Simulation summary

compound  space group  functional  r2SCAN phonon thermal conductivity in the a direction at room temperature from Boltzmann transport theory [W/m·K]  lattice thermal cond. κ_latt ∥ b (T = 300 K, r2SCAN, Boltzmann eq.) [W/m·K]  c-axis phonon thermal conductivity κ_ph at room temperature (Boltzmann transport equation, r²SCAN meta-GGA) [W/m·K]  phonon mean free path at 50% cumulative lattice thermal conductivity at room temperature (BTE, r2SCAN) [nm]  direction-averaged phonon thermal conductivity of the isotopically pure crystal at room temperature from the Boltzmann transport equation with r2SCAN [W/m·K]  proportion of heat-carrying phonon scattering due to four-phonon interactions in an r2SCAN BTE calculation at room temperature [%]
zircon-type YAsO₄  I4₁/amd  r²SCAN  11.07  11.07  17.95  35.8  13.38  5.8